Simulation summary

intermetallic Sr2Zn3InAl4 in No. 115 by DFT-r2SCAN => bare plasma frequency ωpl 5.10 eV, root-mean-square Fermi velocity 8.21 ×10⁵ m/s, resistivity–mean free path product (ρλ) 16.2 ×10⁻¹⁶ Ω m², ħω_p,min 4.26 eV, plasma frequency along the direction where it is highest 5.47 eV, resistivity × MFP along the best axis 14.4 ×10⁻¹⁶ Ω m²
Ta2MoSi2 (tantalum molybdenum silicide) in No. 127 by DFT-r2SCAN => bare plasma frequency ωpl 3.92 eV, root-mean-square Fermi velocity 4.22 ×10⁵ m/s, resistivity–mean free path product (ρλ) 14.4 ×10⁻¹⁶ Ω m², ħω_p,min 3.65 eV, plasma frequency along the direction where it is highest 4.05 eV, resistivity × MFP along the best axis 13.8 ×10⁻¹⁶ Ω m²
Hf4FeRu3 in Pmmm by DFT-r2SCAN => bare plasma frequency ωpl 3.63 eV, root-mean-square Fermi velocity 6.26 ×10⁵ m/s, resistivity–mean free path product (ρλ) 24.2 ×10⁻¹⁶ Ω m², ħω_p,min 3.57 eV, plasma frequency along the direction where it is highest 3.74 eV, resistivity × MFP along the best axis 22.5 ×10⁻¹⁶ Ω m²
Zr3TaC2N2 in No. 166 by DFT-r2SCAN => bare plasma frequency ωpl 6.62 eV, root-mean-square Fermi velocity 8.34 ×10⁵ m/s, resistivity–mean free path product (ρλ) 9.74 ×10⁻¹⁶ Ω m², ħω_p,min 6.37 eV, plasma frequency along the direction where it is highest 6.74 eV, resistivity × MFP along the best axis 9.44 ×10⁻¹⁶ Ω m²
Y2NbRu5Si2 in P4/mbm by DFT-r2SCAN => bare plasma frequency ωpl 2.66 eV, root-mean-square Fermi velocity 3.86 ×10⁵ m/s, resistivity–mean free path product (ρλ) 29.0 ×10⁻¹⁶ Ω m², ħω_p,min 2.30 eV, plasma frequency along the direction where it is highest 3.27 eV, resistivity × MFP along the best axis 18.2 ×10⁻¹⁶ Ω m²
intermetallic WRh2Zn2 in No. 65 by DFT-r2SCAN => bare plasma frequency ωpl 5.64 eV, root-mean-square Fermi velocity 6.44 ×10⁵ m/s, resistivity–mean free path product (ρλ) 10.4 ×10⁻¹⁶ Ω m², ħω_p,min 5.12 eV, plasma frequency along the direction where it is highest 6.05 eV, resistivity × MFP along the best axis 8.93 ×10⁻¹⁶ Ω m²
La2Ag2GeSi in No. 187 by DFT-r2SCAN => bare plasma frequency ωpl 1.83 eV, root-mean-square Fermi velocity 4.83 ×10⁵ m/s, resistivity–mean free path product (ρλ) 77.7 ×10⁻¹⁶ Ω m², ħω_p,min 0.94 eV, plasma frequency along the direction where it is highest 2.14 eV, resistivity × MFP along the best axis 59.6 ×10⁻¹⁶ Ω m²
Rh5Ga4Ge (rhodium gallium germanide) in No. 123 by DFT-r2SCAN => bare plasma frequency ωpl 4.44 eV, root-mean-square Fermi velocity 5.40 ×10⁵ m/s, resistivity–mean free path product (ρλ) 14.9 ×10⁻¹⁶ Ω m², ħω_p,min 4.24 eV, plasma frequency along the direction where it is highest 4.82 eV, resistivity × MFP along the best axis 11.6 ×10⁻¹⁶ Ω m²